DFT results

| Formula | Case | Functional | Remark | Result |
|---|---|---|---|---|
| TiN(100) (clean surface) | trimethylgallium adsorbed on a full inhibitor layer of aniline (bound by aniline → C6H6N* + ½ H2; 4.5 per nm²), 1.78 nm² supercell, gas pressure 10 Pa | transition-state theory on optB88-vdW//r2SCAN+rVV10 | not checked against measurements; with estimated vibrations | log10 of the equilibrium fractional coverage by the intact molecule at 250 °C, ignoring reactions -7.6 |
| α-cristobalite SiO2(101) with a surface OCH3 density of 4.9 nm⁻² | HfCl4 adsorbed, surface cell area 1.63 nm² | ωB97M-V//r2SCAN+rVV10 | not checked against measurements | molecular adsorption energy (negative if bound) -1.22 eV |